DFT results

[r2SCAN+rVV10] OsAsS (space group Pbca): bulk modulus = 195 GPa
[r2SCAN+rVV10] CdIn3SnP5 (space group C2221): bulk modulus = 69 GPa
[DFT-r2SCAN] Sr₃LaAgMn₂O₉ (space group P321, no. 150): bulk modulus = 123 GPa
[DFT-r2SCAN] LaScSiO (space group P4/nmm): bulk modulus = 64 GPa
[DFT-r2SCAN] fluorite-type cobalt disilicide (space group Fm3̄m, no. 225): bulk modulus = 198 GPa; vs expt.: CoSi2 (Fm-3m): bulk modulus 158 GPa (298 K, 660 Å film on Si(100), from fitted C11 and C12, Brillouin scattering)
[r2SCAN+rVV10] Cu₆Mn₁₃Ga₅Te₂₄ (space group C222, no. 21): bulk modulus = 48 GPa
[r2SCAN+rVV10] CuBi (space group Pmma, no. 51): bulk modulus = 48 GPa
[DFT-r2SCAN] In₂Sn₂Bi (space group Cmcm, no. 63): bulk modulus = 42 GPa
[DFT-PBEsol] Sc₅Cu₁₂Al₁₂ (space group I4̄3m, no. 217): bulk modulus = 111 GPa
[r2SCAN+D4] GaIrSe₃ (space group R3m, no. 160): bulk modulus = 48 GPa
[r2SCAN+U] ordered Cs₀.₅Li₀.₅VSi₂O₆ (space group C2/m, no. 12): bulk modulus = 71 GPa
[r2SCAN+U] iron(III) oxyfluoride (space group Pmn2₁, no. 31): bulk modulus = 153 GPa
[DFT-r2SCAN] Fe₃Co₂Al (space group P3̄m1, no. 164): bulk modulus = 184 GPa
[r2SCAN+rVV10] AlGe₂Si₂As (space group Pmn2₁, no. 31): bulk modulus = 83 GPa
[r2SCAN+U] ordered NiTa₀.₂₅Nb₀.₇₅SbO₆ (space group P2, no. 3): bulk modulus = 196 GPa
[DFT-r2SCAN] tetragonal thallium indium selenide: bulk modulus = 28 GPa